optB88-vdW//rev-vdW-DF2 run on dissociation of adsorbed AlH(CH₃)₂Cl into AlH(CH₃)₂* and Cl* on Al-terminated NiAl(100) (remark: this method puts whole depositions too far uphill; a bond is so stretched that an adsorbate may be little more than its pieces) finished: reaction energy (each species adsorbed separately) = -0.12 eV